With vdW-DF3-opt1, we obtain for In$_2$BiSbS$_2$ (Cm) (-3% uniaxial strain parallel to [010]) an E(ε) − E(0) of 4.149 meV/atom and an applied uniaxial stress (σ > 0 for tension) of -1.581 GPa. Calculations on rock-salt strontium monosulfide with r2SCAN meta-GGA yield a static dielectric constant ε$_0$ of 10.5. In the lab, it shows a static permittivity of 9.4. Calculations on CsCdTlCl$_6$ (P312) ((0001) biaxial strain, ε = +0.75%) with MACE-MPA-0 (machine-learned potential) yield a volume per atom of 37.4 Å³ per atom. Calculations on LuAgSSe (R$\bar{3}$m) with r2SCAN meta-GGA yield a formation energy from the elements of -1.38 eV atom⁻¹. Calculations on fluorite-type platinum dialuminide (Fm$\bar{3}$m) (shear strain of +1.12% between the [001] and [110] directions) with r2SCAN+rVV10 yield an average DOS within approximately ±0.2 eV of the Fermi level of 0.377 states/eV per atom, a Fermi velocity averaged over the Fermi surface of 10.35 10⁵ m/s, an E(ε) − E(0) of 0.376 meV/atom and a shearing stress (τ) of 0.599 GPa. Calculations on Ca$_6$HfSe$_2$S$_6$ (Fm$\bar{3}$m) with DFT (PBEsol) (remark: without LO-TO splitting) yield a highest-frequency Γ mode without LO–TO splitting of 300 cm-1. Calculations on Cs$_2$ZnGeCl$_6$ (Fm$\bar{3}$m) with PET-OMAD-S (machine-learned potential) yield a Voigt–Reuss–Hill shear modulus of 17.38 GPa, an aggregate Young's modulus Y (VRH) of 44.60 GPa, a Poisson's ratio ν$_H$ in the Hill approximation of 0.283, a longitudinal wave velocity of the polycrystalline aggregate of 3.840 km/s, an isotropic aggregate V$_S$ of 2.113 km/s and a Debye characteristic temperature from elastic data of 235.8 K. With GAM, we obtain for PdTeI2 (P21/m) an average DOS within approximately ±0.4 eV of the Fermi level of 0.234 states/eV per atom. With TM, we obtain for Ba$_2$P (I4/mmm) (remark: doubtful) an average DOS within approximately ±0.4 eV of the Fermi level of 0.575 states/eV per atom. Calculations on germanium carbide (GeC) (Iba2) with HSE06 hybrid DFT yield a computed direct band gap of 1.511 eV. With PET-OMAD-S (machine-learned potential), we obtain for ZrTi$_2$Al$_4$ (I4/mmm) (remark: without LO-TO splitting) a highest-frequency Γ mode without LO–TO splitting of 393 cm-1. With DFT (PBEsol), we obtain for YPdZn$_2$Al (Imm2) a crystallographic density D$_x$ of 6.590 g/cm³, an average nearest-neighbor distance ⟨d$_{NN}$⟩ of 2.613 angstrom, an a of 3.920 angstrom, a b lattice parameter of 3.962 angstrom, a c-axis length of 11.46 angstrom and an avg. NN distance at the Y site (16 neighbors) of 3.264 angstrom. With DFT (PBEsol), we obtain for GaBNP (P3m1) (pressurized to 2 GPa) (remark: without LO-TO splitting) a highest-frequency Γ mode without LO–TO splitting of 895 cm-1. Calculations on LiAgSe (F$\bar{4}$3m) (in the unit cell of LiAgTe) with DFT (PBEsol) yield a lowest Γ-point phonon frequency excluding acoustic modes (imaginary reported as negative) of 65.02 cm-1. With MACE-MPA-0 (machine-learned potential), we obtain for Cd7Se2Te5 (C2/m) a formation energy from the elements of -0.35 eV atom⁻¹. With PBEsol+D3(BJ), we obtain for NaGeO$_6$I (P312) a C$_{33}$ of 60.28 GPa, a C$_{44}$ of 22.01 GPa, a Poisson's ratio ν$_H$ in the Hill approximation of 0.266, a longitudinal wave velocity of the polycrystalline aggregate of 5.121 km/s, an isotropic aggregate V$_S$ of 2.893 km/s and a Debye characteristic temperature from elastic data of 415.8 K. With DFT (PBEsol), we obtain for Cs$_3$RbAu$_2$As$_2$ (Pm) (in the unit cell of Cs$_3$RbAu$_2$Sb$_2$) (remark: doubtful) a direction-averaged optical dielectric constant of 7.146 and a direction-averaged n(0) of 2.673. Calculations on La3InS6 (R3) with SevenNet-0 (machine-learned potential) yield a lowest Γ-point phonon frequency excluding acoustic modes (imaginary reported as negative) of 65.31 cm-1. Calculations on TlNaCdSnS$_4$ (I$\bar{4}$) with vdW-DF-cx (remark: doubtful: it relaxed to a cell whose proportions differ from the given one's by over 8%) yield a computed direct band gap of 2.271 eV. Calculations on Cd5S4Se (R3m) with SevenNet-l3i5 (machine-learned potential) yield a formation energy from the elements of -0.64 eV atom⁻¹. With r2SCAN meta-GGA, we obtain for CuPt$_4$ (I4/m) a volume per atom of 14.6 Å³ per atom. Calculations on In$_3$Al$_4$P$_6$As (R3m) with DFT (PBEsol) yield a hole eff. mass (directional harmonic avg.) of 0.296 m_0. With WC, we obtain for CdN$_6$ (C2) (remark: doubtful: it includes the strain energy of another functional's geometry) a formation energy from the elements of 0.44 eV atom⁻¹. As measured, CdN6 (Pbca) has a formation enthalpy of 107.8 kcal/mol (298 K). With r2SCAN+rVV10, we obtain for Ge$_2$SSe$_2$Te (P3m1) a formation energy from the elements of -0.11 eV atom⁻¹. With HSE06 hybrid DFT, we obtain for RbScCdBr$_6$ (P312) a computed band gap of 4.29 eV. With vdW-DF2, we obtain for IrSi2 (Cmce) an average DOS within approximately ±0.4 eV of the Fermi level of 0.330 states/eV per atom. Calculations on WRuAg$_2$ (I$\bar{4}$m2) with r2SCAN meta-GGA yield a formation energy from the elements of 0.62 eV atom⁻¹. With r2SCAN meta-GGA, we obtain for Na$_3$TaS$_2$Se$_2$ (Fmm2) a volume per atom of 24.7 Å³ per atom. Calculations on Sr2Cr3As2O2 (I-4m2) (at 8 GPa) with r2SCAN+rVV10 yield a volume per atom of 15.3 Å³ per atom. Calculations on Mg$_3$Hf$_4$Zr$_2$N$_3$ (P$\bar{1}$) with DFT (PBEsol) yield a bulk modulus of 108 GPa. With r2SCAN meta-GGA, we obtain for Ge3SeTe2 (Immm) a formation energy from the elements of -0.03 eV atom⁻¹. With HISS+SOC, we obtain for Ge$_4$PbC$_3$ (P3m1) (in the unit cell of Ge$_4$SnC$_3$) a computed band gap of 0.00 eV.